According to PET-OMat-S (machine-learned potential), the Ca-La-Ir-Zn compound CaLaIrZn (Amm2, #38) (-2.25% uniaxial strain along [001]) has an energy relative to the unstrained cell of 2.176 meV/atom and a uniaxial stress, positive in tension of -1.290 GPa.
At the r2SCAN meta-GGA level, Sn5SSe3Te (I4mm) (-1% uniaxial strain along [001]) shows an energy relative to the unstrained cell of 0.722 meV/atom and a uniaxial stress, positive in tension of -0.774 GPa.
At the MACE-MPA-0 (machine-learned potential) level, zircon-type YbAsO4 (+1.5% uniaxial strain along [001]) shows an energy relative to the unstrained cell of 1.472 meV/atom and a uniaxial stress, positive in tension of 2.166 GPa.
According to PET-OMat-S (machine-learned potential), barium lead tin oxide (BaPbSn2O6) (Amm2, #38) (-0.5% biaxial strain in the (001) plane) has an energy relative to the unstrained cell of 0.516 meV/atom and a mean in-plane stress, positive in tension of -1.156 GPa.
At the EAM (force field) level, the Cu-Ag compound CuAg7 (Fm-3m, #225) (-1% biaxial strain in the (100) plane) shows an energy relative to the unstrained cell of 1.617 meV/atom and a mean in-plane stress, positive in tension of -1.578 GPa.
According to PET-MAD-S 1.6 (machine-learned potential), 4H-ZnS (-1% uniaxial strain along [1-100]) has an energy relative to the unstrained cell of 0.564 meV/atom and a uniaxial stress, positive in tension of -0.911 GPa.
According to PBEsol+D3(BJ), magnesium mercury sulfide (MgHg2S3) (Cc, #9) (+2.4% uniaxial strain along [010], other dimensions held) has an energy relative to the unstrained cell of 3.589 meV/atom and a uniaxial stress, positive in tension of 1.995 GPa.
At the PET-OMAD-S (machine-learned potential) level, ZrCoSi (Pnma) (+3% biaxial strain in the (100) plane, other dimensions held) shows an energy relative to the unstrained cell of 29.42 meV/atom and a mean in-plane stress, positive in tension of 10.25 GPa.
According to GGA-PBEsol, In2GaAlSb2As2 (Cm, #8) (+1.6% uniaxial strain along [001]) has an energy relative to the unstrained cell of 1.607 meV/atom and a uniaxial stress, positive in tension of 1.159 GPa.
At the r2SCAN meta-GGA level, beryllium mercury selenide (BeHg4Se5) (I-4, #82) (-1.6% biaxial strain in the (100) plane) shows an energy relative to the unstrained cell of 2.684 meV/atom and a mean in-plane stress, positive in tension of -1.006 GPa.
At the MACE-MPA-0 (machine-learned potential) level, Nb2AlN (P63/mmc) (+1.2% biaxial strain in the (10-10) plane) shows an energy relative to the unstrained cell of 2.667 meV/atom and a mean in-plane stress, positive in tension of 2.525 GPa.
At the MACE-MPA-0 (machine-learned potential) level, cubic perovskite KNbO3 (+1% uniaxial strain along [001], other dimensions held) shows an energy relative to the unstrained cell of 1.356 meV/atom and a uniaxial stress, positive in tension of 3.189 GPa.
According to SevenNet-0 (machine-learned potential), β-Al2TiO5 (Cmcm) (-2.4% biaxial strain in the (001) plane) has an energy relative to the unstrained cell of 13.86 meV/atom and a mean in-plane stress, positive in tension of -8.957 GPa.
According to HSE06 hybrid DFT, the V-Au compound VAu2 (Cmcm, #63) (+3.6% biaxial strain in the (010) plane, other dimensions held) (remark: doubtful) has an energy relative to the unstrained cell of 33.97 meV/atom and a mean in-plane stress, positive in tension of 8.031 GPa.
At the SG4 level, InGa3Sb2As2 (P3m1, #156) (+1.2% uniaxial strain along [1-100]) shows an energy relative to the unstrained cell of 0.886 meV/atom and a uniaxial stress, positive in tension of 0.949 GPa.
At the MACE-MPA-0 (machine-learned potential) level, LaY3Ge2Mo2O16 (C2, #5) (-1.5% biaxial strain in the (010) plane) shows an energy relative to the unstrained cell of 5.094 meV/atom and a mean in-plane stress, positive in tension of -4.342 GPa.